Calculated properties

compound, symmetry, theory, result
Re₃KO₂N₄, Cm, r2SCAN+rVV10, formation enthalpy -0.8 eV per atom
Os₃W₂V₃, Pmm2, r2SCAN, mass density 15.77 g/cm3; cohesive energy 6.98 eV per atom; electronic DOS g(E_F) 0.78 per eV per atom